Simulation summary

Q: What does r2SCAN ΔSCF give for a Ga atom (neighbours O at 1.84, 1.85 and 1.87 Å; H at 1.69 Å; nearest metal Ga at 2.97 Å; 1.69 Å from the defect) at interstitial H (charge -1; as H on metal; nearest metals Ga at 1.7 Å, Zn at 1.7 Å, Ga at 3.0 Å, In at 3.3 Å and Ga at 3.4 Å) in non-crystalline InGaZnO4 (remark: not checked against measurements; a learned potential made the glass; the structure isn't a minimum in HSE06; usually not the lowest form at this charge; without the cell's charged background, about 0.2 eV higher per unit of positive charge)?
A: The core-level Ga 2p binding-energy shift (relative to its element's mean in the defect-free film) is -0.22 eV.

Q: What does ωB97M(2)//PBE0-D3(BJ) give for the gas-phase reaction SiH3(OiPr) → SiH2 + iPrOH (remark: not checked against measurements)?
A: The activation enthalpy at 298 K (one step) is 317.4 kJ/mol.

Q: What does r2SCAN with HSE06 band edges give for a substitutional Cr impurity at the Al site in rhombohedral AlF3 (remark: less sure for a partly filled d or f shell; the host's gap may be too narrow; this method missed its lab check)?
A: The transition level above valence band (+1/0) is 2.64 eV, the transition level below conduction band (+1/0) is 7.87 eV, the transition level above valence band (0/-1) is 8.38 eV and the transition level below conduction band (0/-1) is 2.13 eV.

Q: What does rev-vdW-DF2 give for an ordered monolayer of the phosphonic acid C10H6F17O3P (R-PO(OH)2 → RPO3H* + H*, R = 1H,1H,2H,2H-perfluorodecyl, H* on a surface anion) on bare monoclinic WO3(001) substrate (3.69 molecules per nm², 2 per cell) (remark: this kind of calculation missed its lab check; such changes were mostly too negative; protons moved, so the layer isn't quite the equation's product)?
A: The change in work function on coating (the step in the vacuum level, with no band bending) is -0.15 eV.